DFT results

- WFeSi in F-43m, no. 216: r2SCAN magnetization M 0.0 μB per atom
- Cs2KOsO6 in Fmm2, no. 42: r²SCAN, under hydrostatic pressure bulk modulus B under hydrostatic conditions 38 GPa